Calculations on a vanadium atom occupying a copper lattice site in Cu3AsS4 (P-43m) (1 out of 12) with DFT (PBEsol) yield an electronic density of states near the Fermi level (within about 0.4 eV) of 0.337 states/eV per atom.
With DFT (r2SCAN), we obtain for Cs4H2FBr (Pmmm) a heat of formation of -1.34 eV atom⁻¹.
With hybrid DFT (HSE06), we obtain for NiSr2O4 (I4/mmm) a maximum atom-resolved spin moment of 0.034 μB.
Calculations on the point defect V_P[0] (site 4 of 8) in Al7GaP8 (P3m1) (64-atom host supercell) with WC (remark: doubtful: the moment doesn't fit the electron count, so bands are partly filled on this k-mesh) yield a total spin magnetic moment of the cell of 0.556 μB and a maximum atom-resolved spin moment of 0.035 μB.